{"compound": "single adatom of Sn at a step of type A (square microfacet) on Re(0001)", "method": "r²SCAN+rVV10", "nearest-neighbor Re distance at the step foot [Å]": 2.85, "Bader charge at the step's foot [e]": 0.14, "size of the Hirshfeld local spin moment at the step foot [Bohr magnetons]": 0.00}